Calculated properties

r2SCAN gives an O atom (bonded to 5 Zn; 2.71 Å from the defect) at an O vacancy (charge 0; the missing O was bonded to 2 In and 2 Zn; nearest metals In at 1.5 Å, Zn at 2.0 Å, In at 2.5 Å, Zn at 2.5 Å and Zn at 3.3 Å) in amorphous indium-zinc oxide (1:5 In:Zn) (remark: such values missed their lab check; a learned potential made the glass; includes a lasting rearrangement of the glass) a ¹⁷O C_Q of -2.09 MHz and an electric field gradient asymmetry parameter of 0.55. HSE06 on r2SCAN geometries predicts that an O atom (bonded to 3 Ga; 2.63 Å from the defect) at an O vacancy holding two H (charge 0; as two H on metals; the missing O was bonded to 2 Ga and 1 Zn; nearest metals Ga at 1.7 Å, Zn at 1.8 Å, Ga at 2.1 Å, Ga at 3.0 Å and Ga at 3.3 Å) in amorphous gallium-zinc oxide (2:1 Ga:Zn) (remark: such values missed their lab check; a learned potential made the glass) has a ¹⁷O C_Q of 5.55 MHz. r2SCAN predicts that an O atom (bonded to 3 Ga; 3.71 Å from the defect) at an O vacancy holding one H (charge +1; as H on metal; the missing O was bonded to 3 Ga; nearest metals Ga at 1.8 Å, Ga at 2.1 Å, Ga at 2.9 Å, Ga at 3.1 Å and Ga at 3.7 Å) in amorphous gallium-zinc oxide (5:1 Ga:Zn) (remark: such values missed their lab check; a learned potential made the glass; includes a lasting rearrangement of the glass) has a ¹⁷O C_Q of 6.40 MHz and an electric field gradient asymmetry parameter of 0.36. r2SCAN gives an O atom (bonded to 3 Ga; 2.99 Å from the defect) at interstitial H (charge +1; as a hydroxyl; nearest metals Ga at 2.3 Å, Ga at 2.5 Å, In at 2.5 Å, Ga at 2.6 Å and Ga at 3.0 Å) in amorphous indium-gallium oxide (1:5 In:Ga) (remark: such values missed their lab check; a learned potential made the glass) a ¹⁷O C_Q of 5.55 MHz and an electric field gradient asymmetry parameter of 0.38. LAK on r2SCAN geometries gives an O atom (bonded to 4 Zn; 2.83 Å from the defect) at an O vacancy holding two H (charge 0; as two H on metals; the missing O was bonded to 2 In and 2 Zn; nearest metals Zn at 1.9 Å, In at 2.4 Å, Zn at 2.6 Å, In at 2.8 Å and Zn at 3.0 Å) in amorphous indium-zinc oxide (1:2 In:Zn) (remark: such values missed their lab check; a learned potential made the glass) a ¹⁷O C_Q of -3.71 MHz. HSE06 on r2SCAN geometries predicts that an O atom (bonded to 2 In and 1 Ga; 3.52 Å from the defect) at an O vacancy holding one H (charge -1; as H on metal; the missing O was bonded to 1 In and 2 Ga; nearest metals Ga at 1.8 Å, Ga at 2.0 Å, In at 2.5 Å, Zn at 3.3 Å and Ga at 3.4 Å) in amorphous phase of In-Ga-Zn-O with 1:4:1 cation stoichiometry (remark: such values missed their lab check; a learned potential made the glass; it may ionize in a larger cell; metals trap two of the electrons, and in HSE06 such forms are almost never as stable as charge +1) has a ¹⁷O C_Q of 5.20 MHz. r2SCAN with semicore states gives an O atom (bonded to 3 In and 1 Zn at 2.08 to 2.30 Å) in amorphous phase of In-Ga-Zn-O with 4:1:1 cation stoichiometry (no defects, quench #5) (remark: such values missed their lab check; a learned potential made the glass) a ¹⁷O C_Q of 1.55 MHz. r2SCAN gives an O atom (bonded to 3 In and 1 Ga; 3.72 Å from the defect) at interstitial H (charge +1; as a hydroxyl; nearest metals In at 2.3 Å, In at 2.6 Å, In at 2.7 Å, In at 2.7 Å and Ga at 3.0 Å) in amorphous In-Ga oxide (In:Ga = 2:1) (remark: such values missed their lab check; a learned potential made the glass; the sign means little, as η is near 1) a ¹⁷O C_Q of 3.07 MHz and an electric field gradient asymmetry parameter of 0.92. LAK on r2SCAN geometries gives an O atom (bonded to 1 In and 3 Zn; 3.97 Å from the defect) at interstitial H (charge -1; as H on metal; nearest metals Zn at 1.6 Å, In at 1.9 Å, Zn at 2.2 Å, In at 3.2 Å and In at 3.2 Å) in amorphous indium-zinc oxide (1:1 In:Zn) (remark: such values missed their lab check; a learned potential made the glass; usually not the lowest form at this charge; the sign means little, as η is near 1) a ¹⁷O C_Q of 1.72 MHz. r2SCAN predicts that an O atom (bonded to 1 In and 3 Zn; 2.75 Å from the defect) at an O vacancy holding one H (charge -1; as H on metal; the missing O was bonded to 3 In and 1 Zn; nearest metals In at 2.0 Å, In at 2.1 Å, Zn at 2.4 Å, Zn at 3.2 Å and Zn at 3.2 Å) in amorphous In-Ga-Zn oxide (In:Ga:Zn = 2:1:3) (remark: such values missed their lab check; a learned potential made the glass; it may ionize in a larger cell; metals trap two of the electrons, and in HSE06 such forms are almost never as stable as charge +1; includes a lasting rearrangement of the glass) has a ¹⁷O C_Q of -1.60 MHz and an electric field gradient asymmetry parameter of 0.58. r2SCAN with semicore states predicts that an O atom (bonded to 2 Ga and 1 Zn at 1.81 to 1.97 Å) in amorphous gallium-zinc oxide (1:1 Ga:Zn) (no defects, quench #4) (remark: such values missed their lab check; a learned potential made the glass) has a ¹⁷O C_Q of 4.97 MHz. LAK on r2SCAN geometries predicts that an O atom (bonded to 2 In and 2 Ga; to 1 In and 2 Ga without the defect; 3.89 Å from the defect) at interstitial H (charge +1; as a hydroxyl; nearest metals Ga at 2.5 Å, In at 2.5 Å, Ga at 2.7 Å, In at 2.7 Å and Ga at 3.0 Å) in amorphous indium-gallium oxide (3:1 In:Ga) (remark: such values missed their lab check; a learned potential made the glass; includes a lasting rearrangement of the glass) has a ¹⁷O C_Q of -1.81 MHz.